## monoclinic Ga2S3, (010) surface, 9.5 Å thick film
LDA results
electron affinity: 4.45 eV

## trigonal TaSiC2 (space group P3m1, trigonal), In_Ta (site 1 of 2), at a (0001) biaxial strain of +1.5% (ordered structure's axes), site fraction 1/8
PBEsol results
remark: doubtful: the average over energy may be far from the value at the Fermi level itself, and can even change the other way
density of states within about 0.4 eV of the Fermi level: 0.228 states/eV per atom

## BN (space group P-6m2), sheet, 2 layers
r2SCAN+rVV10 results
cleavage energy: 0.39 J/m²

## hcp Ru (space group P6_3/mmc, hexagonal), (11-20) surface, 5.4 Å thick film
PBEsol results
remark: doubtful: it includes the strain energy of another functional's geometry
surface energy: 3.89 J/m²

## monoclinic Pt3Au2Cu (space group C2/m, monoclinic), (100) surface, 12.9 Å thick film
BLYP results
remark: doubtful: it includes the strain energy of another functional's geometry
surface energy: 1.04 J/m²

## 3C-AlN, neutral V_N, Al-rich environment, 32 atoms per supercell
PBEsol results
remark: doubtful
defect formation energy: 2.88 eV

## alpha-Sn (space group Fd-3m), (110) surface, 11.5 Å film, hydrogen-capped
PBEsol results
ionization potential: 4.45 eV

## trigonal HfZrTiSe6 (space group P312, trigonal), freestanding sheet, layer count 2
PBE+D3(BJ) results
work function: 5.30 eV

## rhombohedral Cd2AsBr (space group R3m, rhombohedral)
PBE+D3(BJ) results
lattice constant a: 4.478 Å
lattice constant c: 21.31 Å
density: 5.110 g/cm³
mean distance to the nearest neighbour: 2.643 Å
mean spacing of the layers: 7.104 Å

## tetragonal GaAlTeO6 (space group P-42_1m, tetragonal), (100) surface, 9.1 Å thick film
PBE results
electron affinity: 6.61 eV

## Hg3ZnSe2Te2 (space group Pm)
Stillinger-Weber (force field) results
volume: 29.3 Å³ per atom

## monoclinic InBr3 (space group C2/m, monoclinic), freestanding sheet, layer count 2
HSE06@PBE results
electron affinity: 4.13 eV

## CdZnSeTe (space group P1), Cu substituting for Zn (next to 1 Se and 3 Te), 1 in 6
PBE results
remark: doubtful: it includes the strain energy of another functional's geometry
substitution energy: 1.10 eV

## orthorhombic GaAl5As5P (space group Pmm2, orthorhombic)
GFN1-xTB (tight binding) results
shear modulus (Hill average): 30.13 GPa
Young's modulus (Hill average): 78.49 GPa
highest zone-centre vibration of the computed cell: 413.8 cm⁻¹
energy of mixing from GaAl5As6 and GaAl5P6 in the Pmm2 structure: -11.68 meV/atom
Poisson's ratio (Hill average): 0.302
Vickers hardness (empirical estimate): 4.550 GPa

## Ta2WMo2 (space group C2/m), (100) surface, 13.1 Å film
PBE results
density of states within about 0.2 eV of the Fermi level: 0.753 states/eV per atom

## trigonal TaNbCN (space group P3m1, trigonal)
MACE-MPA-0 (machine-learned potential) results
bulk modulus: 288 GPa

## Al3PAsSb (space group P3m1), (11-20) surface, 8.2 Å film
rSCAN results
electron affinity: 4.25 eV

## TaAs (space group I41md)
PET-OMat-S (machine-learned potential) results
shear modulus (Hill average): 94.66 GPa
Young's modulus (Hill average): 240.6 GPa
Poisson's ratio (Hill average): 0.271
longitudinal speed of sound in a polycrystal: 4.998 km/s
transverse speed of sound in a polycrystal: 2.803 km/s
elastic Debye temperature: 356.8 K

## rock salt NaBr, neutral V_Br, 32-atom supercell
PBEsol results
net spin moment of the cell: 0.998 μB
largest spin moment on one atom: 0.011 μB

## hexagonal La3Sc (space group P6_3/mmc, hexagonal), (0001) surface, 14.2 Å thick film
PBE results
density of states within about 0.2 eV of the Fermi level: 1.777 states/eV per atom

## cubic ordered Sn0.25Si0.75C (space group P-43m, cubic), Bi_Sn, substituted fraction x = 1/8
r²SCAN results
remark: doubtful
substitution energy: 3.17 eV

## NbW2S3Se3, neutral V_Se (next to 3 W) in a sheet, 27-atom supercell
optB88-vdW results
density of states within about 0.4 eV of the Fermi level: 0.353 states/eV per atom

## trigonal Al3NPAs (space group P3m1, trigonal), (11-20) surface, 7.3 Å thick film
r²SCAN results
mean distance to the nearest neighbour: 2.100 Å
distance between the film's outermost nuclei: 6.569 Å
shortest distance between two atoms: 1.809 Å

## CsCl-type LiPb, (110) surface, 5.0 Å thick film
PBE results
work function: 3.45 eV